When a cadmium substitutional on zinc in Nb4ZnSnC2 (niobium zinc tin carbide) [P-6m2] (site fraction 1/4) is calculated with r2SCAN+D3(BJ)-ATM+SOC (remark: doubtful: it includes the strain energy of another functional's geometry), the ΔE_sub is 0.21 eV.